| Formula | Space group | Theory | Remark | Effective mass of electrons [m0] |
|---|---|---|---|---|
| NaInPbO4 | I-4 | TASK | - | 0.58 |
| Cd2Zn2Se3Te | Cm | HSEsol | - | 0.11 |
| Y2Si3N6 | C2/m | vdW-DF-C09 | - | 0.76 |
| SnCd4SeTe4 | R3m | DFT-PBEsol | - | 0.28 |
| Cs2InAs | Amm2 | SCAN+rVV10 | doubtful | 0.85 |
| Mg2PdO4 | Cmmm | DFT (LDA) | doubtful | 0.88 |
| Hg3Zn3Se3STe2 | Cm | r2SCAN+D3(BJ) | - | 0.05 |
| Sr2BiNbO6 | R-3 | DFT-PBEsol | - | 0.51 |
| C2Br4S2 | P21/c | r2SCAN+D3(BJ) | doubtful | 1.96 |
| YAuSSe | Cmm2 | DFT-PBEsol | doubtful: the gap is so narrow that the bands may be inverted | 0.18 |
| Na2HgSiS4 | I-42m | DFT (LDA) | - | 0.24 |
| Ba2Ca2BiTe2Br | I4/mmm | r2SCAN+D4+SOC | doubtful | 0.36 |
| Sc2In2YN5 | R3m | DFT (LDA) | - | 0.54 |
| HfTiSi2C4 | P3m1 | DFT-PBEsol | - | 0.55 |
| Y2ZnSnN4 | Pm | DFT-r2SCAN | - | 0.13 |
| CaInSnH | P3m1 | rSCAN | - | 0.20 |
| YSAt | P21/m | DFT (LDA) | - | 0.91 |
| Pb5SSe3Te | R3m | TM | doubtful | 0.15 |
| MgSeO4 | I-4 | MS0 | - | 0.68 |
| Cu2SiS2Te | Imm2 | DFT-PBEsol | - | 0.27 |
| Al4AsSb3 | P-4m2 | DFT-PBEsol | - | 0.15 |
| BaB2HfO6 | R-3c | DFT-r2SCAN | - | 1.20 |
| Mg4SSe2Te | R3m | TASK | - | 0.28 |
| InLaTe2 | R3m | DFT-r2SCAN | - | 0.67 |
| BaPbCl4 | P4/mmm | DFT-PBEsol | - | 0.43 |
| wolframite-type MgMoO4 | - | DFT-HSE06 | - | 1.71 |
| SrMg5N2Sb2 | I4/mmm | DFT-r2SCAN | - | 0.13 |
| MgCr2SnO6 | R3 | TASK | - | 1.49 |
| B3N2P | C222 | DFT-PBEsol | - | 0.35 |
| BaSr2S3 | Immm | DFT-PBEsol | - | 0.49 |
| Ga4AlAs4N | P1 | DFT (LDA) | - | 0.06 |
| LuBiO4 | P2/c | DFT-HSE06 | - | 0.34 |